Computed values

| compound | space group | case | functional | remark | result |
|---|---|---|---|---|---|
| AlLuSi | Cmcm | (100) face, 7.9 Å thick | r2SCAN+SOC | doubtful: it includes the strain energy of another functional's geometry | E_surf 1.4 J/m² |
| Pt3Fe5 | Cmmm | neutral vacant iron site (site 3 of 3), 32-atom cell, Pt-rich growth conditions | OFR2 | doubtful: it includes the strain energy of another functional's geometry | formation energy 1.4 eV |
| ordered In0.5Al0.5P0.5As0.5 | Pmn21 | (100) face, 10.2 Å thick | r2SCAN+rVV10 | - | calculated VBM–CBM gap 1.4 eV |
| PdLa2As | Cmcm | (001) face, 8.7 Å thick | HSEsol | - | workfunction 3.0 eV |